formula  space group  system  theory  remark  result
clean W(110)  -  dicarbonyl(methylcyclopentadienyl)(nitrosyl)molybdenum adsorbed on a full inhibitor layer of bis(dimethylamino)dimethylsilane (bound by SiMe2(NMe2)2 → SiC4H12N* + C2H6N*; 1.3 per nm²), 1.48 nm² of surface per supercell  optB88-vdW//r²SCAN+rVV10  not checked against measurements  molecular E_ads, negative for exothermic adsorption -0.51 eV
adsorbed H atom on the mixed Al–Ni termination of NiAl(110) in the presence of preadsorbed O (8.5 atoms nm⁻²)  -  slab area 0.94 × 10⁻¹⁴ cm² per cell  rev-vdW-DF2  this method missed its lab check on clean surfaces  formation energy relative to H2(g) 0.02 eV; change in adsorption energy relative to the clean surface (positive = weaker binding) 0.33 eV
non-crystalline Al2O3 carrying 7.2 OH per nm² of surface  -  C atom (bonded to 3 H and C; one of 3 alike) of intact adsorbed GaEt3, surface coverage 0.90 nm⁻²  r²SCAN ΔSCF on r²SCAN+rVV10 geometries  not checked against measurements; one small patch, and a learned potential made the glass; the surface is metastable, as it has a lower form  shift in carbon 1s binding energy from that of carbon bonded to 3 H and one C in gaseous triethylgallium (TEG) -1.09 eV; initial-state part of the C 1s shift (relative to C bonded to 3 H and C in gaseous GaEt3) -0.18 eV; final-state (screening) part of the C 1s shift (relative to C bonded to 3 H and C in gaseous GaEt3) -0.91 eV
otherwise clean Si(001)-2×1, with one Ge atom just under the site  -  reaction GeH3* → GeH2* + H* (decomposition of an adsorbed fragment; the group's H moves to a surface Si atom that is two bonds from its site, and its Ge atom bonds to a surface Si atom that is three or more bonds from its site) at the two atoms of one dimer (Si-GeH3 and Si-H), 2.36 nm² cell  RPBE//r²SCAN+rVV10  r2SCAN+rVV10 missed its lab check on barriers; a lower path may exist; other bonds change too; the saddle covers only part of the step; the saddle may be that of another motion  reaction barrier 1.19 eV
lanthanum replacing hafnium paired with a vacancy of oxygen at the 180-degree domain wall on (010) in polar orthorhombic (Pca21) Hf0.5Zr0.5O2  -  with the tetragonal pattern reversed and the polar layers in register, which is locally Pbca, cations ordered in planes that alternate along c, charge +1, defect at (0, 0, 0) and (-0.25, -0.25, -0.25) of the non-polar parent's cell, 3-fold O site, one defect per 53 Å² of wall  HSE06 on r²SCAN+rVV10 geometries  not checked against measurements; uncorrected for its images' field, which can attract the wall  binding energy between defect and domain wall, E_b > 0 for attraction -0.021 eV; abs(ΔE) between the two domains 1.300 eV
alpha-quartz SiO2  P3221  vacancy of Si, charge -4, atom: Si with 5 O at 1.66 to 1.85 Å and 1 Si at 2.50 Å, 1.8 Å from the defect  r²SCAN ΔSCF  such values missed their lab check; an unsure alignment; the frozen core may make Si's shifts 10 to 20% too large  Si 2p core-level shift relative to the perfect crystal -2.70 eV; Si 2p BE shift due to initial-state effects, relative to the perfect lattice -2.40 eV
halite-type AlN with indium replacing 4.17% of the host cations  -  zero stress, one Al46In2N48 special quasirandom structure (SQS)  r2SCAN meta-GGA  the same calculation in r2SCAN+rVV10 missed its lab check  ΔE relative to wurtzite 398.8 meV per formula unit
Cl/Si(001)-(2×1) with ε∥ = +1.5%  -  reaction SiH4(g) + Cl* → H* + SiH3Cl(g) (exchange with a surface group; the two bonds swap partners) at a surface Si atom, slab model with a 2.44 nm² lateral cell  transition-state theory on HSE06-D3(BJ)//r²SCAN+rVV10  not checked against measurements  log10 of the reaction rate per free site in s⁻¹ from the gas at 1 Torr and 400 °C -7.4; log10 of the reaction rate per free site in s⁻¹ from the gas at 1 Torr and 600 °C -4.9; log10 of the reaction rate per free site in s⁻¹ from the gas at 1 Torr and 800 °C -3.4; log10 of the reaction rate per free site in s⁻¹ from the gas at 1 Torr and 1000 °C -2.3